Compound	Symmetry	Method	Modulus of rigidity [GPa]	Tensile modulus [GPa]
BaMn2Fe4O11	Cc	r2SCAN+U	84	215